Calculated properties

When spinel CdGa2O4 in Fd-3m is calculated with DD-r2SCANH with spin-orbit coupling, the difference between the lowest direct and fundamental band gaps (E_dir − E_g) in DD-r2SCANH is 0.08 eV. We ran DD-r2SCANH with spin-orbit coupling on Ag3AsSe4 in Pmn21 and found that its difference between the lowest direct and fundamental band gaps (E_dir − E_g) in DD-r2SCANH is 0.00 eV. We ran DD-r2SCANH with spin-orbit coupling on BaTe2O6 in Cmcm and found that its difference between the lowest direct and fundamental band gaps (E_dir − E_g) in DD-r2SCANH is 0.71 eV. When SnGa2MgN4 in I-42m is calculated with DD-r2SCANH with spin-orbit coupling, the difference between the lowest direct and fundamental band gaps (E_dir − E_g) in DD-r2SCANH is 0.00 eV. We ran DD-r2SCANH with spin-orbit coupling on AlInO3 in P63/mmc and found that its difference between the lowest direct and fundamental band gaps (E_dir − E_g) in DD-r2SCANH is 0.32 eV. We ran DD-r2SCANH with spin-orbit coupling on Ca2PbO4 (calcium orthoplumbate) in Pbam and found that its difference between the lowest direct and fundamental band gaps (E_dir − E_g) in DD-r2SCANH is 0.30 eV. We ran DD-r2SCANH with spin-orbit coupling on Bi3SbS6 in P21/m and found that its difference between the lowest direct and fundamental band gaps (E_dir − E_g) in DD-r2SCANH is 0.08 eV. When InBiS3 in P21/m is calculated with DD-r2SCANH with spin-orbit coupling, the difference between the lowest direct and fundamental band gaps (E_dir − E_g) in DD-r2SCANH is 0.10 eV. When SnIn4O7 in Pmn21 is calculated with DD-r2SCANH with spin-orbit coupling, the difference between the lowest direct and fundamental band gaps (E_dir − E_g) in DD-r2SCANH is 0.66 eV. When zinc-blende BP in F-43m is calculated with DD-r2SCANH, the difference between the lowest direct and fundamental band gaps (E_dir − E_g) in DD-r2SCANH is 2.28 eV. We ran DD-r2SCANH on Al2CS in R-3m and found that its difference between the lowest direct and fundamental band gaps (E_dir − E_g) in DD-r2SCANH is 0.68 eV. We ran DD-r2SCANH with spin-orbit coupling on ilmenite-type zinc metagermanate in R-3 and found that its difference between the lowest direct and fundamental band gaps (E_dir − E_g) in DD-r2SCANH is 0.19 eV. We ran DD-r2SCANH with spin-orbit coupling on calcite-type indium orthoborate and found that its difference between the lowest direct and fundamental band gaps (E_dir − E_g) in DD-r2SCANH is 0.50 eV. We ran DD-r2SCANH with spin-orbit coupling on AlCuTeSe in Cc and found that its difference between the lowest direct and fundamental band gaps (E_dir − E_g) in DD-r2SCANH is 0.00 eV. We ran DD-r2SCANH with spin-orbit coupling on ordered CdSe0.8S0.2 in P3m1 and found that its difference between the lowest direct and fundamental band gaps (E_dir − E_g) in DD-r2SCANH is 0.00 eV. When ZnCu2SiTe2Se2 in C2 is calculated with DD-r2SCANH with spin-orbit coupling, the difference between the lowest direct and fundamental band gaps (E_dir − E_g) in DD-r2SCANH is 0.00 eV. When ScZnRbTe3 in Cmcm is calculated with DD-r2SCANH with spin-orbit coupling, the difference between the lowest direct and fundamental band gaps (E_dir − E_g) in DD-r2SCANH is 0.00 eV. We ran DD-r2SCANH with spin-orbit coupling on ZnCd2MgTe4 in I-4 and found that its difference between the lowest direct and fundamental band gaps (E_dir − E_g) in DD-r2SCANH is 0.00 eV. We ran DD-r2SCANH with spin-orbit coupling on HfGa2MgN4 in I-42m and found that its difference between the lowest direct and fundamental band gaps (E_dir − E_g) in DD-r2SCANH is 0.66 eV. We ran DD-r2SCANH with spin-orbit coupling on GaBa2SbS5 in Pnma and found that its difference between the lowest direct and fundamental band gaps (E_dir − E_g) in DD-r2SCANH is 0.01 eV. When Ca5Ga6O14 in Cmc21 is calculated with DD-r2SCANH with spin-orbit coupling, the difference between the lowest direct and fundamental band gaps (E_dir − E_g) in DD-r2SCANH is 0.00 eV. We ran DD-r2SCANH with spin-orbit coupling on KCdGeAs2 in P-1 and found that its difference between the lowest direct and fundamental band gaps (E_dir − E_g) in DD-r2SCANH is 0.12 eV. When VNbO5 in Pnma is calculated with DD-r2SCANH with spin-orbit coupling, the difference between the lowest direct and fundamental band gaps (E_dir − E_g) in DD-r2SCANH is 0.04 eV. We ran DD-r2SCANH with spin-orbit coupling on AuGaI4 in I-4 and found that its difference between the lowest direct and fundamental band gaps (E_dir − E_g) in DD-r2SCANH is 0.00 eV.